Calculated properties

Calculations on Lu2Sr3Si3O12 (#230) with HSE yield a net magnetic moment μ of 0.0 μ_B/atom. With r2SCAN+rVV10, we obtain for TaNa3Se4 (#217) a net magnetic moment μ of 0.0 μ_B/atom.